First-principles data

DFT-PBE predicts that GdLaPd4 (space group F-43m, cubic) has a net magnetic moment μ of 1.2 μB/atom. DFT-PBEsol gives Ge4Nb3Sb2Sn2Ta (space group I4mm, tetragonal) (on the lattice of Bi2TaNb3Ge4Sb2) an electronic density of states near the Fermi level (within about 0.4 eV) of 0.350 states/eV per atom. r2SCAN+D3(BJ) gives SnSSe (space group P-3m1) an elastic tensor component C33 of 29.15 GPa, an elastic tensor component C44 of 9.34 GPa and a ν_H of 0.242. DFT (LDA) predicts that Ge3SSe3Sn (space group Pmm2, orthorhombic) has a mean atomic volume of 22 Å³/atom. DFT (LDA) predicts that InN6Sc3Y2 (space group Cm, monoclinic) has a calculated direct band gap of 0.549 eV. DFT (LDA) predicts that GeInScSe4 (space group I-4m2, tetragonal) (+1% biaxial strain in the (001) plane) has an electronic density of states near the Fermi level (within about 0.2 eV) of 0.229 states/eV per atom. SevenNet-0 (machine-learned potential) predicts that AuCr2GaO4 (space group C2/m, monoclinic) (-1% biaxial strain in the (001) plane) (remark: not the ground state) has a mean atomic volume of 12 Å³/atom. TPSS gives Hg2Mn2N (space group Cmmm, orthorhombic) a mean atomic volume of 17 Å³/atom.